DFT results

AlSiP₃ (space group Pnma)
functional: HSE06 hybrid DFT
computed band gap Eg: 0.86 eV

RbNbSBr₄ (space group C2)
functional: G0W0 with spin-orbit coupling
computed band gap Eg: 3.21 eV